First-principles data

zinc-blende boron phosphide | revPBE | average electron effective mass: 0.31 m0; vs experimental value: electron mass = 0.67 m_e (zincblende, 300 K)